cobalt monoboride (Pnma) / r2SCAN / average on-site force constant of Co 254 N/m / average on-site force constant of B 223 N/m
BaB2Se4 (Cc) / r2SCAN+rVV10 / E$_{hull}$ 0.0 meV atom⁻¹ / cohesive energy of the solid 4.53 eV per atom / crystallographic density D$_x$ 4.67 g/cc